[r2SCANh+SOC] ZnHgCd2STe3 (Amm2, orthorhombic): atomic volume = 30.7 A^3/atom